DFT results

NiPd₃ (space group I4/mmm, tetragonal), cobalt substituting for nickel, on 1 of 8 sublattice sites
functional: mTASK
density of states within about 0.4 eV of the Fermi level: 1.000 states/eV per atom
spin polarisation near the Fermi level: -60.84 %
net spin moment of the cell: 16.61 μB
largest spin moment on one atom: 2.410 μB

Ir₃Ba₂O₈ (space group C2/m, monoclinic), neutral barium monovacancy, supercell of 26 atoms
functional: PBEsol
remark: doubtful: the average over energy may be far from the value at the Fermi level itself, and can even change the other way
density of states within about 0.4 eV of the Fermi level: 0.483 states/eV per atom

Pd₃Pt₄TiSi₈ (space group Pm, monoclinic), ruthenium substituting for platinum (site 3 of 4), on 1 of 8 sublattice sites
functional: TM
density of states within about 0.4 eV of the Fermi level: 0.386 states/eV per atom

La2Pt2In (space group P4/mbm)
functional: HSE06
density of states within about 0.4 eV of the Fermi level: 0.501 states/eV per atom

CaZn (space group P63/mmc), Mg substituting for Zn (site 2 of 2), 1 in 16
functional: HSE06
density of states within about 0.4 eV of the Fermi level: 0.631 states/eV per atom

BaTeSe₂ (space group P4mm, tetragonal)
functional: HSEsol
density of states within about 0.4 eV of the Fermi level: 0.171 states/eV per atom

Ba2Mg3Si4 (space group P-1), As substituting for Si (site 2 of 4), 1 in 16
functional: PBEsol
remark: doubtful: this method may have relaxed the cell to another structure than the given one
density of states within about 0.4 eV of the Fermi level: 0.303 states/eV per atom

Ga₉Ir₂Ba (space group P6/mmm, hexagonal), neutral iridium monovacancy, supercell of 24 atoms
functional: r2SCAN
density of states within about 0.4 eV of the Fermi level: 0.304 states/eV per atom

AlPd₁₄Hf (space group P4/mmm, tetragonal)
functional: PBEsol
density of states within about 0.4 eV of the Fermi level: 0.998 states/eV per atom

FeMnSr₂O₆ (space group P4/mmm, tetragonal)
functional: PBEsol
density of states within about 0.4 eV of the Fermi level: 0.346 states/eV per atom
spin polarisation near the Fermi level: 34.85 %
largest spin moment on one atom: 2.716 μB

NiRb₄O₄ (space group C2/m, monoclinic), neutral nickel monovacancy, supercell of 36 atoms
functional: HSE06
density of states within about 0.4 eV of the Fermi level: 0.131 states/eV per atom
spin polarisation near the Fermi level: -88.70 %
net spin moment of the cell: 10 μB
largest spin moment on one atom: 1.161 μB

TaNbCo3Al3 (space group P4mm), Au substituting for Co (next to 4 Al, 4 Co and 4 Ta), 1 in 12
functional: PBEsol
density of states within about 0.4 eV of the Fermi level: 0.801 states/eV per atom
spin polarisation near the Fermi level: -2.60 %
net spin moment of the cell: 2.943 μB
largest spin moment on one atom: 0.422 μB

NiPt₃Se₈ (space group R3̄m, rhombohedral), gold substituting for platinum, on 1 of 12 sublattice sites
functional: vdW-DF3-opt2
density of states within about 0.4 eV of the Fermi level: 0.325 states/eV per atom

Sc₅Si₂Te (space group Fmmm, orthorhombic), neutral tellurium antisite on the scandium site (9-fold site), supercell of 32 atoms
functional: HSE06
density of states within about 0.4 eV of the Fermi level: 0.773 states/eV per atom

Cu₅AgP (space group P4/mmm, tetragonal)
functional: r2SCAN
density of states within about 0.4 eV of the Fermi level: 0.327 states/eV per atom

CuAuPt₄ (space group P4/mmm, tetragonal), neutral gold antisite on the platinum site (next to 4 Cu and 8 Pt), supercell of 24 atoms
functional: PBEsol
density of states within about 0.4 eV of the Fermi level: 1.031 states/eV per atom